According to PBE, NbW<sub>2</sub>Mo<sub>2</sub> (Cm) has a volume per atom of 16.3 Å3/atom.
According to optB88-vdW, W<sub>3</sub>S<sub>4</sub>Se<sub>2</sub> (Cm) has a volume per atom of 19.3 Å3/atom.
At the PBEsol level, Eu4Cl5F3 (P-43m) shows a volume per atom of 22.8 Å3/atom.
At the PBEsol level, FeCo<sub>2</sub>NiB<sub>2</sub> (Fmm2) shows a volume per atom of 8.5 Å3/atom.